First-principles data

crystal; space group; case; theory; result
CdSbTl (010) surface; Pnma; film thickness 4.9 Å; DFT-PBEsol; ionization energy 4.0 eV
AlC3Hf4; P63/mmc; -; DFT-PBEsol; "density of states within about 0.4 eV of the Fermi level 0.216 states/eV per atom; shear modulus (Hill average) 140.1 GPa; Young's modulus (Hill average) 332.8 GPa; elastic constant C11 387.1 GPa; elastic constant C12 85.19 GPa; elastic constant C13 85.06 GPa"